Simulation summary

| compound | case | theory | remark | C_Q (e²qQ/h) of ¹⁷O [MHz] | η_Q |
|---|---|---|---|---|---|
| InGaZnO4 (amorphous, low density, 4.75 g/cm³) | O atom (bonded to 1 In, 1 Ga and 1 Zn; 3.74 Å from the defect) at an O vacancy holding one H (charge -1; as H on metal; the missing O was bonded to 1 In and 2 Ga; nearest metals Ga at 1.6 Å, Ga at 1.8 Å, In at 2.3 Å, Zn at 3.2 Å and Zn at 3.2 Å) | r2SCAN | such values missed their lab check; a learned potential made the glass; metals trap two of the electrons, and in HSE06 such forms are almost never as stable as charge +1 | 4.78 | 0.54 |